DFT results

* orthorhombic Ga₅Ca₃ in Cmcm, r2SCAN structure, axes a < b < c: DFT-PBEsol ρλ along the a axis at constant λ 18.3 ×10⁻¹⁶ Ω m², product of bulk resistivity and electron mean free path for current along b, with constant mean free path 56.2 ×10⁻¹⁶ Ω m², ρ₀λ product along c (constant mean free path approximation) 40.8 ×10⁻¹⁶ Ω m², resistivity-mean free path product ρλ in the constant-λ approximation (from the orientationally averaged conductivity) 31.0 ×10⁻¹⁶ Ω m²
* CaZn2 in Imma, r2SCAN structure, axes a < b < c: DFT (r2SCAN) ρλ along the a axis at constant λ 14.0 ×10⁻¹⁶ Ω m², product of bulk resistivity and electron mean free path for current along b, with constant mean free path 16.9 ×10⁻¹⁶ Ω m², ρ₀λ product along c (constant mean free path approximation) 14.8 ×10⁻¹⁶ Ω m², resistivity-mean free path product ρλ in the constant-λ approximation (from the orientationally averaged conductivity) 15.1 ×10⁻¹⁶ Ω m²
* La3Sn4 in Cmcm, r2SCAN structure, axes a < b < c: r2SCAN + spin-orbit coupling ρλ along the a axis at constant λ 34.0 ×10⁻¹⁶ Ω m², product of bulk resistivity and electron mean free path for current along b, with constant mean free path 60.1 ×10⁻¹⁶ Ω m², ρ₀λ product along c (constant mean free path approximation) 33.5 ×10⁻¹⁶ Ω m², resistivity-mean free path product ρλ in the constant-λ approximation (from the orientationally averaged conductivity) 39.5 ×10⁻¹⁶ Ω m²
* cubic GaPdLi₂ in F4̄3m: DFT (r2SCAN) (remark: not checked against measurements) ρλ at constant λ 8.27 ×10⁻¹⁶ Ω m²
* orthorhombic Al₂NiLu in Cmcm, r2SCAN structure, axes a < c < b: DFT (r2SCAN) ρλ along the a axis at constant λ 11.6 ×10⁻¹⁶ Ω m², product of bulk resistivity and electron mean free path for current along b, with constant mean free path 18.5 ×10⁻¹⁶ Ω m², ρ₀λ product along c (constant mean free path approximation) 25.1 ×10⁻¹⁶ Ω m², resistivity-mean free path product ρλ in the constant-λ approximation (from the orientationally averaged conductivity) 16.7 ×10⁻¹⁶ Ω m²
* tetragonal Ga₃Re in P4₂/mnm, r2SCAN structure: LAK ρλ along the a axis at constant λ 33.0 ×10⁻¹⁶ Ω m², ρ₀λ product along c (constant mean free path approximation) 28.9 ×10⁻¹⁶ Ω m², resistivity-mean free path product ρλ in the constant-λ approximation (from the orientationally averaged conductivity) 31.5 ×10⁻¹⁶ Ω m²
* orthorhombic La₄C₂Br₅ in Immm, r2SCAN structure, axes a < b < c: hybrid DFT (HSE06) (remark: without dispersion, so weakly bound layers or chains may lie too far apart) ρλ along the a axis at constant λ 26.9 ×10⁻¹⁶ Ω m², product of bulk resistivity and electron mean free path for current along b, with constant mean free path 301 ×10⁻¹⁶ Ω m², ρ₀λ product along c (constant mean free path approximation) 3200 ×10⁻¹⁶ Ω m², resistivity-mean free path product ρλ in the constant-λ approximation (from the orientationally averaged conductivity) 73.4 ×10⁻¹⁶ Ω m²
* orthorhombic Cd₂PdCa in Pnma, r2SCAN structure, axes c < a < b: hybrid DFT (HSE06) ρλ along the a axis at constant λ 15.9 ×10⁻¹⁶ Ω m², product of bulk resistivity and electron mean free path for current along b, with constant mean free path 13.7 ×10⁻¹⁶ Ω m², ρ₀λ product along c (constant mean free path approximation) 18.9 ×10⁻¹⁶ Ω m², resistivity-mean free path product ρλ in the constant-λ approximation (from the orientationally averaged conductivity) 15.9 ×10⁻¹⁶ Ω m²
* orthorhombic PtTiSi in Pnma, r2SCAN structure, axes b < a < c: r2SCAN + spin-orbit coupling ρλ along the a axis at constant λ 142 ×10⁻¹⁶ Ω m², product of bulk resistivity and electron mean free path for current along b, with constant mean free path 88.7 ×10⁻¹⁶ Ω m², ρ₀λ product along c (constant mean free path approximation) 109 ×10⁻¹⁶ Ω m², resistivity-mean free path product ρλ in the constant-λ approximation (from the orientationally averaged conductivity) 109 ×10⁻¹⁶ Ω m²
* monoclinic Al₉Co₂ in P2₁/c, r2SCAN structure, axes a < b < c: DFT (r2SCAN) resistivity-mean free path product ρλ in the constant-λ approximation (from the orientationally averaged conductivity) 26.2 ×10⁻¹⁶ Ω m²
* tetragonal Ni₂LaGe₂ in I4/mmm, r2SCAN structure: DFT-PBEsol ρλ along the a axis at constant λ 12.1 ×10⁻¹⁶ Ω m², ρ₀λ product along c (constant mean free path approximation) 9.48 ×10⁻¹⁶ Ω m², resistivity-mean free path product ρλ in the constant-λ approximation (from the orientationally averaged conductivity) 11.1 ×10⁻¹⁶ Ω m²
* Heusler AlScPd₂, r2SCAN structure: DFT-PBEsol (remark: the lattice has imaginary phonons at 295 K in one or more functionals) ρλ at constant λ 9.66 ×10⁻¹⁶ Ω m²
* CsCl-type RuSi in Pm-3m, r2SCAN structure: DFT (r2SCAN) ρλ at constant λ 17.6 ×10⁻¹⁶ Ω m²
* hexagonal Ir₃HfB₄ in P6₃/m, r2SCAN structure: LAK ρλ along the a axis at constant λ 30.2 ×10⁻¹⁶ Ω m², ρ₀λ product along c (constant mean free path approximation) 12.4 ×10⁻¹⁶ Ω m², resistivity-mean free path product ρλ in the constant-λ approximation (from the orientationally averaged conductivity) 20.5 ×10⁻¹⁶ Ω m²
* β-dimolybdenum nitride: DFT (r2SCAN) (remark: not checked against measurements; the phonons aren't converged; the lattice has imaginary phonons at 295 K in one or more functionals) ρλ along the a axis at constant λ 7.88 ×10⁻¹⁶ Ω m², ρ₀λ product along c (constant mean free path approximation) 8.84 ×10⁻¹⁶ Ω m², direction-averaged ρ₀λ product (constant mean free path approximation) 8.17 ×10⁻¹⁶ Ω m²
* orthorhombic Li₇Ge₂ in Cmmm, r2SCAN structure, axes c < a < b: DFT (r2SCAN) ρλ along the a axis at constant λ 63.2 ×10⁻¹⁶ Ω m², product of bulk resistivity and electron mean free path for current along b, with constant mean free path 152 ×10⁻¹⁶ Ω m², ρ₀λ product along c (constant mean free path approximation) 26.1 ×10⁻¹⁶ Ω m², resistivity-mean free path product ρλ in the constant-λ approximation (from the orientationally averaged conductivity) 49.4 ×10⁻¹⁶ Ω m²
* hexagonal GaPtZr in P6̄2m, r2SCAN structure: hybrid DFT (HSE06) ρλ along the a axis at constant λ 552 ×10⁻¹⁶ Ω m², ρ₀λ product along c (constant mean free path approximation) 9.63 ×10⁻¹⁶ Ω m², resistivity-mean free path product ρλ in the constant-λ approximation (from the orientationally averaged conductivity) 27.9 ×10⁻¹⁶ Ω m²
* cubic TlHg in Pm3̄m, r2SCAN structure: DFT (r2SCAN) ρλ at constant λ 9.02 ×10⁻¹⁶ Ω m²
* cubic PtLi₂Sb in F4̄3m, r2SCAN structure: DFT (r2SCAN) ρλ at constant λ 11.6 ×10⁻¹⁶ Ω m²
* B20 AlPd, r2SCAN structure: DFT-PBEsol ρλ at constant λ 18.7 ×10⁻¹⁶ Ω m²
* orthorhombic NbZrP in Pnma, r2SCAN structure, axes b < a < c: LAK ρλ along the a axis at constant λ 18.2 ×10⁻¹⁶ Ω m², product of bulk resistivity and electron mean free path for current along b, with constant mean free path 24.0 ×10⁻¹⁶ Ω m², ρ₀λ product along c (constant mean free path approximation) 19.1 ×10⁻¹⁶ Ω m², resistivity-mean free path product ρλ in the constant-λ approximation (from the orientationally averaged conductivity) 20.2 ×10⁻¹⁶ Ω m²
* tetragonal Cu₂As in P4/nmm, r2SCAN structure: DFT-PBEsol ρλ along the a axis at constant λ 9.36 ×10⁻¹⁶ Ω m², ρ₀λ product along c (constant mean free path approximation) 12.5 ×10⁻¹⁶ Ω m², resistivity-mean free path product ρλ in the constant-λ approximation (from the orientationally averaged conductivity) 10.2 ×10⁻¹⁶ Ω m²
* half-Heusler RuHfSb, r2SCAN structure: hybrid DFT (HSE06) ρλ at constant λ 10.7 ×10⁻¹⁶ Ω m²
* PtSn4-type Sn₄Ir, r2SCAN structure, axes c < a < b: LAK ρλ along the a axis at constant λ 18.3 ×10⁻¹⁶ Ω m², product of bulk resistivity and electron mean free path for current along b, with constant mean free path 27.1 ×10⁻¹⁶ Ω m², ρ₀λ product along c (constant mean free path approximation) 18.9 ×10⁻¹⁶ Ω m², resistivity-mean free path product ρλ in the constant-λ approximation (from the orientationally averaged conductivity) 20.8 ×10⁻¹⁶ Ω m²
* HfCuGe2 in P4/nmm, r2SCAN structure: r2SCAN + spin-orbit coupling ρλ along the a axis at constant λ 12.1 ×10⁻¹⁶ Ω m², ρ₀λ product along c (constant mean free path approximation) 20.7 ×10⁻¹⁶ Ω m², resistivity-mean free path product ρλ in the constant-λ approximation (from the orientationally averaged conductivity) 14.1 ×10⁻¹⁶ Ω m²
* CsCl-type CuSc, r2SCAN structure: DFT (r2SCAN) ρλ at constant λ 9.32 ×10⁻¹⁶ Ω m²
* cubic metallic rhodium (Rh) in Fm3̄m, r2SCAN structure: LAK ρλ at constant λ 3.20 ×10⁻¹⁶ Ω m²
* hexagonal rhenium diboride: DFT-PBEsol (remark: not checked against measurements) ρλ along the a axis at constant λ 17.2 ×10⁻¹⁶ Ω m², ρ₀λ product along c (constant mean free path approximation) 6.18 ×10⁻¹⁶ Ω m², direction-averaged ρ₀λ product (constant mean free path approximation) 10.8 ×10⁻¹⁶ Ω m²
* Zr4NiP in P4/mcc, r2SCAN structure: DFT-PBEsol ρλ along the a axis at constant λ 19.7 ×10⁻¹⁶ Ω m², ρ₀λ product along c (constant mean free path approximation) 14.9 ×10⁻¹⁶ Ω m², resistivity-mean free path product ρλ in the constant-λ approximation (from the orientationally averaged conductivity) 17.8 ×10⁻¹⁶ Ω m²
* orthorhombic IrTiSi in Pnma, r2SCAN structure, axes b < a < c: hybrid DFT (HSE06) ρλ along the a axis at constant λ 26.0 ×10⁻¹⁶ Ω m², product of bulk resistivity and electron mean free path for current along b, with constant mean free path 16.6 ×10⁻¹⁶ Ω m², ρ₀λ product along c (constant mean free path approximation) 15.3 ×10⁻¹⁶ Ω m², resistivity-mean free path product ρλ in the constant-λ approximation (from the orientationally averaged conductivity) 18.3 ×10⁻¹⁶ Ω m²
* SrGaSn in P63/mmc, r2SCAN structure: r2SCAN + spin-orbit coupling ρλ along the a axis at constant λ 92.9 ×10⁻¹⁶ Ω m², ρ₀λ product along c (constant mean free path approximation) 45.2 ×10⁻¹⁶ Ω m², resistivity-mean free path product ρλ in the constant-λ approximation (from the orientationally averaged conductivity) 68.7 ×10⁻¹⁶ Ω m²
* famatinite Cu₃SbS₄, r2SCAN structure: DFT-PBEsol (remark: it has a gap, or nearly one, in some functional, so may be no metal) ρλ along the a axis at constant λ 66.3 ×10⁻¹⁶ Ω m², ρ₀λ product along c (constant mean free path approximation) 86.3 ×10⁻¹⁶ Ω m², resistivity-mean free path product ρλ in the constant-λ approximation (from the orientationally averaged conductivity) 71.9 ×10⁻¹⁶ Ω m²